Computed values

r2SCAN meta-GGA run on Σ13 (31-40) twin boundary in WC-type TaN (remark: not checked against measurements; a lower structure may exist) finished: W_sep = 4.46 J/m2
r2SCAN meta-GGA run on [010](103) symmetric tilt grain boundary in C11b-type MoSi2 (remark: not checked against measurements) finished: W_sep = 4.03 J/m2
DFT (PBEsol) run on fcc iridium (111) junction containing 6.9 silicon atoms per square nanometre at the interface, listed from the bottom up, close-packed rows parallel, the two leads aligned (remark: the same calculation in r2SCAN missed its lab check; an idealized interface) finished: work of separation at the weakest cut = 4.46 J/m2
RPBE run on fcc rhodium (111) junction containing 3.6 chlorine atoms per square nanometre at the interface, listed from the bottom up, close-packed rows parallel, the two leads aligned (remark: the same calculation in r2SCAN missed its lab check; an idealized interface) finished: work of separation at the weakest cut = 1.78 J/m2
DFT (PBEsol) run on [1-10] asymmetric tilt Σ3 (55-7)/(-1-13) GB of Ge (diamond structure) (remark: not checked against measurements; a lower structure may exist; may not be converged; may depend on the cell's size) finished: W_sep = 1.77 J/m2
r2SCAN meta-GGA run on the bcc Mo(001) / 6.7 O atoms per nm² / bcc Mo(001) junction, listed from the bottom up, close-packed rows parallel (remark: this method missed its lab check; an idealized interface; it has moments that may be an artifact) finished: work of separation at the weakest cut = 4.02 J/m2
r2SCAN meta-GGA run on symmetric [1-100] tilt GB on the (33-61) plane in hcp Ru (remark: not checked against measurements; may depend on the cell's size) finished: W_sep = 5.55 J/m2
DFT (PBEsol) run on Σ37 (743)[-111] symmetric tilt grain boundary in bcc W (remark: not checked against measurements; may depend on the cell's size) finished: W_sep = 5.76 J/m2
r2SCAN meta-GGA run on Σ17 symmetric tilt grain boundary with boundary plane (530) and tilt axis [001] in RuAl (CsCl structure) (remark: not checked against measurements; may depend on the cell's size) finished: W_sep = 3.64 J/m2
HSE06 hybrid DFT run on Σ59 (553)[1-10] symmetric tilt grain boundary in diamond-cubic Si (remark: not checked against measurements; may depend on the cell's size) finished: W_sep = 2.96 J/m2
r2SCAN meta-GGA run on fcc copper (111) junction containing 7.5 carbon atoms per square nanometre at the interface, listed from the bottom up, close-packed rows parallel, the two leads twinned (remark: this method missed its lab check; an idealized interface; a lower structure may exist) finished: work of separation at the weakest cut = 2.40 J/m2
RPBE run on CsCl-type NiAl(110) / 3.4 N atoms nm⁻² / CsCl-type NiAl(110), listed from the bottom up, close-packed rows parallel (remark: the same calculation in r2SCAN missed its lab check; an idealized interface) finished: work of separation at the weakest cut = 2.30 J/m2
r2SCAN meta-GGA run on the Σ7 (21-30)[0001] symmetric tilt grain boundary in hcp Zr (remark: not checked against measurements; r2SCAN puts another bulk phase lower; a lower structure may exist; the work of separation may be too high; may not be converged; may depend on the cell's size) finished: W_sep = 3.18 J/m2
DFT (PBEsol) run on Σ9 (114)[1-10] symmetric tilt grain boundary in rock-salt ZrN (remark: not checked against measurements) finished: W_sep = 1.98 J/m2
DFT (PBEsol) run on Σ = 3 asymmetrical [1-10] tilt boundary (774)/(558) in b.c.c. tantalum (remark: not checked against measurements; may depend on the cell's size) finished: W_sep = 4.62 J/m2
r2SCAN meta-GGA run on the bcc Mo(110) / 45.5 O atoms per nm² / hcp Ru(0001) junction, listed from the bottom up, matched at 14:15 surface cells, strained by up to 1.4%, each crystal's close-packed rows turned from the last one's by 11° (remark: this method missed its lab check; an idealized interface; the parted faces rebuild; a lower structure may exist) finished: work of separation at the weakest cut = 0.95 J/m2
r2SCAN meta-GGA run on symmetric [1-100] tilt GB on the (22-43) plane in hcp Os (remark: not checked against measurements) finished: W_sep = 5.70 J/m2
DFT (PBEsol) run on Σ = 11 (332) symmetrical tilt boundary about [1-10] in f.c.c. aluminum (remark: not checked against measurements) finished: W_sep = 1.64 J/m2
RPBE run on WC-type WC (11-23) twin boundary (remark: not checked against measurements) finished: W_sep = 4.23 J/m2
r2SCAN meta-GGA run on (121) twin grain boundary in MnP-structure NiSi (remark: not checked against measurements) finished: W_sep = 3.02 J/m2
RPBE run on Σ83 (119)[1-10] symmetric tilt grain boundary in fluorite CoSi2 (remark: not checked against measurements; may include another fault beside the boundary; a lower structure may exist; may not be converged) finished: W_sep = 3.04 J/m2
DFT (PBEsol) run on bcc Mo(110) / 28.3 O atoms per nm² / bcc W(110) junction, listed from the bottom up, strained by up to 0.3%, close-packed rows parallel (remark: the same calculation in r2SCAN missed its lab check; an idealized interface; the parted faces rebuild) finished: work of separation at the weakest cut = 0.68 J/m2
r2SCAN meta-GGA run on the L12 Al3Sc(111) / 8.1 H atoms per nm² / L12 Al3Sc(111) junction, listed from the bottom up, close-packed rows parallel, the two leads aligned (remark: this method missed its lab check; an idealized interface; a lower structure may exist) finished: work of separation at the weakest cut = 1.48 J/m2
DFT (PBEsol) run on symmetric [1-210] tilt GB on the (30-34) plane in hcp Ti (remark: not checked against measurements) finished: W_sep = 3.67 J/m2
RPBE run on (20-21)[1-210] symmetric tilt grain boundary in AlB2-type TiB2 (remark: not checked against measurements; the cut leaves faces that lie above the crystal's plain ones) finished: W_sep = 5.24 J/m2
RPBE run on (10-13) twin grain boundary in WC-structure MoP (remark: not checked against measurements) finished: W_sep = 2.86 J/m2
r2SCAN meta-GGA run on the Σ21 (541)[-111] symmetric tilt grain boundary in fcc Ag (remark: not checked against measurements; may depend on the cell's size) finished: W_sep = 1.68 J/m2
HSE06 hybrid DFT run on asymmetric Σ3 (55-1)/(117) tilt boundary about [1-10] in rock-salt-structured MgO (remark: not checked against measurements) finished: W_sep = 1.79 J/m2
r2SCAN meta-GGA run on interface formed by two C54-structured TiSi2 (001) surfaces separated by a layer of nitrogen (6.8 atoms/nm²), listed from the bottom up, close-packed rows parallel, with a the shortest axis and c the longest (remark: this method missed its lab check; an idealized interface) finished: work of separation at the weakest cut = 2.22 J/m2
r2SCAN meta-GGA run on hcp Ru(0001) / 7.2 C atoms per nm² / CsCl-type RuAl(110) junction, listed from the bottom up, matched at 15:8 surface cells, strained by up to 2%, close-packed rows parallel (remark: this method missed its lab check; an idealized interface; it has moments that may be an artifact) finished: work of separation at the weakest cut = 3.80 J/m2
RPBE run on the Σ29 (730)[001] symmetric tilt grain boundary in rock-salt TiN (remark: not checked against measurements) finished: W_sep = 1.42 J/m2
DFT (PBEsol) run on (31-42) twin boundary in hcp Hf (remark: not checked against measurements; may depend on the cell's size; the boundary is a wide layer) finished: W_sep = 3.32 J/m2